rhombohedral ordered NaSn$_{0.5}$Ge$_{0.5}$I$_{1.5}$Br$_{1.5}$(2$\bar{1}$$\bar{1}$3) surface in R3, rhombohedral
functional: r2SCAN+rVV10
remark: perhaps lowered by a distortion
surface energy: 0.2 J/m^2

LaAsSe in Pnma
functional: r2SCAN+rVV10
net spin moment: 0.0 μB per atom

monoclinic cesium nickel phosphide CsNi$_2$P$_2$(001) surface in C2/m, monoclinic, NM calculation
functional: r2SCAN
surface energy: 0.3 J/m^2

LiBaAlSb2 in P3m1
functional: r2SCAN
volume per atom: 30 A^3/atom

HfSnS3 in Pnma
functional: r2SCAN+rVV10
computed bandgap energy: 1.3 eV

rhombohedral SrLa$_2$Si$_2$S$_2$ in R$\bar{3}$m, rhombohedral
functional: PBEsol
shear modulus of elasticity: 38 GPa
Young's modulus E: 98 GPa

hexagonal ZrMoGeC in P$\bar{6}$m2, hexagonal
functional: PBEsol
volume per atom: 14 A^3/atom

rhombohedral Pb$_2$PoTe in R$\bar{3}$m, rhombohedral
functional: r2SCAN+rVV10
bulk elastic modulus: 44 GPa

monoclinic BiSb$_3$Te$_6$ in C2/m, monoclinic
functional: strained cells' stresses (r2SCAN+rVV10)
longitudinal elastic modulus (AMSET input): 55 GPa

rhombohedral NaSiN in R3m, rhombohedral
functional: HSE06+D3
net spin moment: 0.0 μB per atom

monoclinic nickel cobalt sulfide Ni$_5$CoS$_4$(100) surface in C2, monoclinic, NM calculation
functional: PBEsol
work function: 4.7 eV

Rb2HfO3 in Cmce, (010) surface
functional: r2SCAN
surface energy: 0.2 J/m^2

monoclinic Mg$_3$Sb$_2$Se$_6$ in C2/m, monoclinic
functional: r2SCAN
density: 4.82 g/cm^3
signed distance to the hull of all other phases (positive above): 84 meV/atom
E$_{coh}$ per atom: 3.16 eV/atom

hexagonal NaGeSi$_2$As$_3$ in P6$_3$, hexagonal
functional: r2SCAN
bulk elastic modulus: 49 GPa

rhombohedral Pb$_6$TeO$_6$F$_6$ in R$\bar{3}$, rhombohedral
functional: r2SCAN
net spin moment: 0.0 μB per atom

orthorhombic calcium lanthanum silver antimonide CaLaAgSb$_2$ in Cmc2$_1$, orthorhombic
functional: r2SCAN
density: 5.72 g/cm^3
signed distance to the hull of all other phases (positive above): 94 meV/atom
E$_{coh}$ per atom: 3.80 eV/atom